At the r²SCAN level, Cd3Hg2ZnS6 (P3m1) shows an average volume per atom of 24.7 Å³ per atom.